Computed values

LaLiSn (F4̄3m), (1 1 0) surface
functional: PBE
work function: 2.7 eV

PaON (P4/nmm)
functional: r2SCAN
density: 11.02 g/cm³
energy above competing phases: 290 meV/atom
cohesive energy: 7.40 eV/atom